N on O's site next to Ta on Hf's site in monoclinic HfO2 (P21/c) (in its lowest form at each charge) was studied in HSE (remark: the supercell may bias an open shell's anisotropy; not checked against measurements), where its change in formation energy at a hydrostatic volume change of -1.5% (charge -1, Fermi level at the valence band top) equals 18 meV, its change in formation energy at a hydrostatic volume change of +1.5% (charge -1, Fermi level at the valence band top) equals 5 meV, its change in formation energy at -2% biaxial strain in the (001) plane (charge -1, Fermi level at the valence band top) equals 89 meV, its change in formation energy at +2% biaxial strain in the (001) plane (charge -1, Fermi level at the valence band top) equals -41 meV, its change in formation energy at -1% strain under uniaxial stress along [100] (charge -1, Fermi level at the valence band top) equals 51 meV and its change in formation energy at +1% strain under uniaxial stress along [100] (charge -1, Fermi level at the valence band top) equals -48 meV.

gallium-doped cubic-phase ZnS (F-43m) (Ga on 3.12% of Zn sites, 8.0×10²⁰ Ga atoms per cm³) (periodic array of neutral dopants, at the undoped r2SCAN lattice, no spin-orbit coupling) was studied in LAK on r2SCAN geometries (remark: not checked against measurements), where its band velocity relative to the undoped band's (corrected for the array's band folding, conduction band, at the level that one electron per dopant would reach) equals 0.95, its spectral weight kept by the unfolded band (conduction band, at the level that one electron per dopant would reach) equals 84 %, its share of the band on Ga (conduction band, at the level that one electron per dopant would reach) equals 1.8 % and its share of the band on the replaced atom before doping (conduction band, at the level that one electron per dopant would reach) equals 1.4 %.

The substitutional-interstitial V-N pair (V on the Cu site) in Cu (Fm-3m) (108-site supercell, 1.76 Å apart, sharing 4 host neighbours, N beside 5 Cu) was studied in r²SCAN, where its change in the relaxation volume on pairing equals -1.1 Å³, its largest displacement of a host atom equals 0.16 Å, its Bader charge of V equals 1.20 e, its shortest V-Cu distance equals 2.53 Å, its displacement of V off the lattice site equals 0.08 Å and its Bader charge of N equals -1.27 e.

the reaction MoOCl4* → MoCl4* + O* on Si-terminated Mo3Si(110) precovered with 7.4 Cl per nm² (1.35 nm² cell) was studied in rev-vdW-DF2 (remark: this method missed its lab check on clean surfaces' barriers; the layer rearranges into a higher form than its reference, and a lower one may exist; any barrier to entering the layer is left out), where its energy of the transition state relative to the gas-phase reactant equals 0.10 eV.

Within LAK on r2SCAN geometries, an O atom (bonded to 1 In and 2 Ga; 3.35 Å from the defect) at an O vacancy (charge +2; the missing O was bonded to 3 Ga; nearest metals Ga at 2.0 Å, Ga at 2.1 Å, Ga at 2.2 Å, In at 3.2 Å and Ga at 3.7 Å) in amorphous In-Ga oxide (In:Ga = 1:2) (remark: such values missed their lab check; a learned potential made the glass; includes a lasting rearrangement of the glass) is found to have a quadrupole coupling C_Q of ¹⁷O of 4.30 MHz.

Within r²SCAN, a P vacancy (V_P) in zincblende GaP (net spin 1 μB at charge -2 and 0 μB at charge -3) (remark: one charge is never the lowest (negative U); the same atoms are lower as another defect; this method missed its lab check) is found to have a transition level above valence band (-2/-3) of 1.73 eV and a transition level below conduction band (-2/-3) of 0.11 eV.

an NbOI2-type monolayer of TaOClI (Cl and I on alternate bridges, with the metals paired across Cl) (in a form with the metals paired across the other halogen, from a polar start, on its own relaxed lattice) was studied in GGA-PBEsol (remark: not checked against measurements; it has no polar well), where its energy relative to the polar form equals 57.49 meV per 8-atom cell.

The reaction O-H* + SiH2(NEt2)2 → O-SiH2(NEt2)* + HNEt2 (first ligand exchange) on hydroxylated monoclinic ZrO2(-111) with 2.3 singly coordinated (terminal) OH, 2.3 bridging OH and 2.3 H2O per nm² (1.33 nm² cell) was studied in r2SCAN+rVV10 (remark: not checked against measurements), where its adsorption energy before reaction (negative if bound) equals -1.10 eV, its reaction energy (from the separated reactants to the separated products) equals -0.99 eV, its reaction energy (from the separated reactants to the separated products, at the best site found) equals -1.33 eV, its reaction energy (from the separated reactants to the adsorbed products, before desorption) equals -1.43 eV and its desorption energy of the gaseous product equals 0.43 eV.